## 2-manganese tetraphosphide [P-1], (010) surface, 10.8-Å-thick slab
PET-OMat-S (machine-learned potential) results
surface energy: 0.88 J/m²

## NiCuAl2 [P4/mmm], (110) surface, 4.1-Å-thick slab
r²SCAN results
remark: doubtful: it includes the strain energy of another functional's geometry
surface energy: 1.53 J/m²

## Cd4HgTe5 [Imm2], (100) surface, 9.4-Å-thick slab
PBE results
electron affinity: 4.07 eV

## GaAl5N6 [P31m], (10-10) surface, 9.4-Å-thick slab
LDA results
electron affinity: 3.32 eV

## rutile magnesium difluoride, (100) surface, 7.0-Å-thick slab
PBEsol+D3 results
electron affinity: 2.86 eV

## 2H-tungsten(IV) selenide [P6_3/mmc], Br_Se, 25% Br doping, +1% biaxial strain in the (0001) plane
PBE results
calculated widest gap near the Fermi level: 0.311 eV
calculated gap between filled and empty levels: 0.000 eV
measured: undoped WSe2 (P63/mmc): band gap 1.16 eV (single crystal, indirect, photocurrent spectroscopy)

## Na2ZnHfO4 [C2/m], (010) surface, 7.8-Å-thick slab
HSE06@PBE results
calculated smallest direct gap: 3.388 eV

## delta-WN [P-6m2]
PBEsol results
remark: doubtful: it includes the strain energy of another functional's geometry
formation energy: -0.28 eV per atom
measured: formation enthalpy -24.5 kJ/mol (δ, WC-type, 298 K)